DFT results

We ran r²SCAN+rVV10 on CoGeS4 (P1) and found that its ΔE_f is -0.41 eV per atom. We ran r²SCAN+rVV10 on MgFe3Cu2Al4 (P4/mmm) and found that its ΔE_f is -0.18 eV per atom.